Calculated properties

Q: What does rev-vdW-DF2//PBE0-D3(BJ) give for the gas-phase reaction Si(CH3)3(N(CH3)2) → Si(CH3)3(NCH3) + CH3?
A: The enthalpy of reaction at 298 K is 343.5 kJ/mol.

Q: What does PBE0-D3(BJ)/SMD//B3LYP-D4 give for the Si–H bond-breaking reaction of silicon with HCl in aqueous media (cluster model: SiH(SiH3)2–H) (3 more waters included explicitly, 1 mol dm⁻³ etchant with its components already associated, proceeds directly with no adduct) (remark: this method missed its lab check)?
A: The effective activation Gibbs energy at 25 °C (maximum rise above the lowest preceding minimum, reactants included) is 101.0 kJ/mol and the decadic logarithm of the Eyring–Polanyi rate per bond in s⁻¹ at 25 °C with the pre-formed etchant complex at 1 mol dm⁻³ is -4.9.